Calculated properties

Compound	Space group	Case	Functional	Remark	Result
Sn2Ge3Si7	Cm	-	DFT (r2SCAN)	-	atomic volume 22.8 Å³ per atom
ordered Zr0.25Ti0.75Si	Pmmm, #47	-	DFT (PBE)	-	atomic volume 15.5 Å³ per atom
PbSnSbF	Amm2, #38	-	rev-vdW-DF2	-	atomic volume 26.6 Å³ per atom
tetragonal lead titanium oxide	-	-	TPSS	-	harmonic average of the effective mass of holes over crystal directions 0.468 m_0
Cd6S5Se	P-3m1	-	PET-OMAD-S (machine-learned potential)	-	B0 76 GPa
ordered W0.25Mo0.75Te2	Pmm2, #25	-	rev-vdW-DF2	-	calculated electronic band gap 0.73 eV
MgTaNbO6	P-421m	+3% biaxial strain in the (100) plane	SevenNet-l3i5+D3(BJ) (machine-learned potential)	-	atomic volume 11.9 Å³ per atom
AgCu5Sn2	Pmm2, #25	(001)-plane biaxial strain: -0.8%	DFT (r2SCAN)	doubtful: the k-mesh, or the interpolation on it, may be too coarse	lattice constant b 5.744 Å; lattice constant c 4.808 Å; shortest bond length from Cu to its first coordination sphere 2.607 Å; longest center-to-vertex distance in the Cu coordination polyhedron 3.136 Å